Simulation summary

We ran PBE0-D3(BJ)//ωB97X-D3(BJ) on the gas-phase abstraction Cu(P(CH3)3)(acac) + Cl → Cu(CH3C(O)CHC(CH2)O)(P(CH3)3) + HCl (acac: acetylacetonate) (remark: the same calculation in ωB97M-V missed its lab check on activation energies; the saddle lies below the separated products) and found that its activation enthalpy at 298 K (from separated reactants, doublet path) is -48.3 kJ/mol.

When the abstraction reaction AlH(CH₃)₂ + F → AlH(CH₂)(CH₃) + HF in the gas phase is calculated with PBE0-D3(BJ)//ωB97X-D3(BJ) (remark: the same calculation in ωB97M-V missed its lab check on activation energies; the saddle lies below the separated products), the activation enthalpy at 298 K (from separated reactants, doublet path) is -189.9 kJ/mol.

We ran PBE0-D3(BJ)//ωB97X-D3(BJ) on the insertion channel of the gas-phase SiHCl + SiCl(CH₃)₃ reaction leading to CH₃Si(CH₃)₂SiHCl₂ (remark: the same calculation in ωB97M-V missed its lab check on activation energies) and found that its activation enthalpy at 298 K (from separated reactants, singlet path) is -5.2 kJ/mol.

When the gas-phase reaction MoO2(acac)2 + cyclo[NHSiH2NHSiH2] → MoO(cyclo[NSiH2NHSiH2])(acac)2(OH) (second reactant: a molecular model of a silazane ring of two Si; surface modeled: silicon nitride; acac: acetylacetonate) is calculated with ωB97M-V//ωB97X-D3(BJ) (remark: not checked against measurements; a structure keeps a stray imaginary mode), the activation enthalpy at 298 K (from separated reactants, singlet path) is 124.0 kJ/mol.

When the abstraction reaction W(CH₃)₆ + OH → W(CH₂)(CH₃)₅ + H₂O in the gas phase is calculated with PW6B95-D3(BJ)//ωB97X-D3(BJ) (remark: the same calculation in ωB97M-V missed its lab check on activation energies), the activation enthalpy at 298 K (from separated reactants, doublet path) is -19.6 kJ/mol.

We ran ωB97M-V//ωB97X-D3(BJ) on the gas-phase protolysis SiH(CH3)3 + CH3C(O)OH → Si(CH3)3(OC(CH3)(O)) + H2 (remark: this method missed its lab check on activation energies) and found that its activation enthalpy at 298 K (from separated reactants, singlet path) is 108.3 kJ/mol.

When the abstraction reaction Sn(CH₃)₄ + CF₃ → Sn(CH₂)(CH₃)₃ + CHF₃ in the gas phase is calculated with r2SCAN-D4//ωB97X-D3(BJ) (remark: the same calculation in ωB97M-V missed its lab check on activation energies), the activation enthalpy at 298 K (from separated reactants, doublet path) is 20.3 kJ/mol.

When the homogeneous gas-phase ligand metathesis VCl₄ + SiH₃N(CH₃)₂ → V(N(CH₃)₂)Cl₃ + SiH₃Cl is calculated with r2SCAN-D4//ωB97X-D3(BJ) (remark: not checked against measurements), the activation enthalpy at 298 K (from separated reactants, doublet path) is 22.0 kJ/mol.

When the gas-phase reaction SbH2Et → SbH3 + C2H4 is calculated with ωB97M(2)//PBE0-D3(BJ) (remark: not checked against measurements), the activation enthalpy at 298 K (one step) is 257.8 kJ/mol.

We ran r2SCAN-D4//ωB97X-D3(BJ) on the gas-phase abstraction Mo(PhMe)2 + OH → Mo(cyclo[C(CH2)CHCHCHCHCH])(PhMe) + H2O (remark: the same calculation in ωB97M-V missed its lab check on activation energies) and found that its activation enthalpy at 298 K (from separated reactants, doublet path) is -116.1 kJ/mol.

We ran ωB97M-V//ωB97X-D3(BJ) on the gas-phase reaction CoCp2 + Si(OCH3)(OSiH3)3 → Co(CH3O)Cp + Si(OSiH3)3(cyclo[CHCHCHCHCH]) (second reactant: a molecular model of a methoxy group; surface modeled: silica) (remark: not checked against measurements; the saddle lies below the separated products; another of the model's groups binds in the highest saddle, which may lie too low) and found that its activation enthalpy at 298 K (from separated reactants, quartet path) is 111.5 kJ/mol.

We ran PBE0-D3(BJ)//ωB97X-D3(BJ) on the gas-phase ligand exchange SiH(N(CH₃)₂)3 + SiH₂Cl₂ ⟶ SiHCl(N(CH₃)₂)2 + SiH₂ClN(CH₃)₂ (remark: not checked against measurements; part of the path wasn't followed, so the barrier may be higher) and found that its activation enthalpy at 298 K (from separated reactants, singlet path) is 34.5 kJ/mol.

When the gas-phase reaction W(NH₂)₃Cl₂ + NH₃ → W(NH₂)₄Cl + HCl is calculated with CCSD(T)//ωB97X-D3(BJ) (remark: the same calculation in ωB97M-V missed its lab check on activation energies; the saddle lies below the separated products; strong spin-orbit coupling is left out; its basis overbinds saddles with such heavy atoms, so the barrier is probably too low), the activation enthalpy at 298 K (from separated reactants, doublet path) is 27.5 kJ/mol.

When the gas-phase silylation Ti(N(CH3)2)2Cl2 + Si2H6 → Ti(N(CH3)2)2(SiH3)Cl + SiH3Cl is calculated with r2SCAN-D4//ωB97X-D3(BJ) (remark: not checked against measurements), the activation enthalpy at 298 K (from separated reactants, singlet path) is 162.7 kJ/mol.

When the gas-phase reaction RuOF₄ + CH₃OH → RuO(CH₃O)F₃ + HF is calculated with r2SCAN-D4//ωB97X-D3(BJ) (remark: the same calculation in ωB97M-V missed its lab check on activation energies), the activation enthalpy at 298 K (from separated reactants, singlet path) is -28.5 kJ/mol.

We ran CCSD(T)//ωB97X-D3(BJ) on the gas-phase oxidative addition RhCl3 + Cl2 → RhCl5 (remark: the same calculation in ωB97M-V missed its lab check on activation energies; a ground state's spin is unsure; a large T1 diagnostic; part of the path wasn't followed, so the barrier may be higher; its basis overbinds saddles with such heavy atoms, so the barrier is probably too low) and found that its activation enthalpy at 298 K (from separated reactants, triplet path) is 35.0 kJ/mol.